Calculated properties

[DFT (PBEsol)] CuBr2, sheet (remark: doubtful): density of states N(E) averaged over approximately EF ± 0.2 eV = 0.931 states/eV per atom
[SevenNet-0 (machine-learned potential)] NiFe4Mn3 (C2/m, no. 12) (remark: doubtful: it relaxed to a cell whose proportions differ from the given one's by over 8%): lowest optical phonon frequency at Γ (imaginary shown as negative) = -46.00 cm^-1
[RPBE] TaCrTe4, atomically thin sheet: density of states N(E) averaged over approximately EF ± 0.2 eV = 0.280 states/eV per atom, near-EF spin polarization = -38.00 %, maximum site-projected spin moment = 3.094 μ_B
[HSE06@PBE] ordered Hf0.5Zr0.5O2 (Pmn2_1, no. 31): calculated band gap = 5.73 eV
[DFT (PBE)] CsNi2Se2 (I4/mmm, no. 139): formation energy = -0.52 eV/atom
[DFT (PBE)] Zr3Mo3CN5 (P3m1): mean atomic volume = 11.2 Å³ per atom
[DFT (PBEsol)] TlNa3F6 (Fm-3m, no. 225): formation energy = -2.25 eV/atom
[DFT (PBEsol)] GaIn3P2As2 (P-4m2, no. 115): incompressibility = 63 GPa
[DFT (r2SCAN)] TaSbO5 (I4mm, no. 107): mean atomic volume = 18.4 Å³ per atom
[DFT (PBEsol)] ordered Hg0.5Zn0.5S (P3m1, no. 156), (11-20) in-plane biaxial strain of -1%: mean atomic volume = 22.0 Å³ per atom
[DFT (r2SCAN)] VTiO4 (Pnc2, no. 30), -2% [001] uniaxial strain: near-EF spin polarization = 99.96 %
[DFT (r2SCAN)] NdSe (Fm-3m), on the lattice of NdTe: density of states N(E) averaged over approximately EF ± 0.2 eV = 2.370 states/eV per atom, average band velocity magnitude at EF = 1.068 10⁵ m/s, near-EF spin polarization = 88.41 %, maximum site-projected spin moment = 3.550 μ_B [experiment: unstrained NdSe (cubic, Fm-3m): ordered moment = 1.57 μB (for Nd, 4.2 K)]
[DFT (PBEsol)] BeSnO2 (I-42d): volumetric mass density = 5.861 g/cc, ⟨dNN⟩ = 1.861 Å, a = 5.058 Å, length of lattice vector c = 7.076 Å, Sn-site bond length averaged over the 4 nearest neighbours = 2.457 Å
[DFT (r2SCAN)] Fe3SO6 (R3, no. 146), pressure: 15 GPa: mean atomic volume = 10.0 Å³ per atom
[DFT (r2SCAN)] Al2Ga4Sb2PN3 (Pm, no. 6), +2.4% [001] uniaxial strain: density of states N(E) averaged over approximately EF ± 0.4 eV = 0.202 states/eV per atom
[HSE06@PBE] germanium monosulfide (GeS), atomically thin sheet, ΔL/L0 = +1.6% along the in-plane direction orthogonal to a shortest lattice vector, other dimensions clamped: electron affinity χ = 3.01 eV